First-principles data

orthorhombic KNbO3 (Amm2, orthorhombic)
functional: vdW-DF2
conduction-band effective mass: 0.57 m_e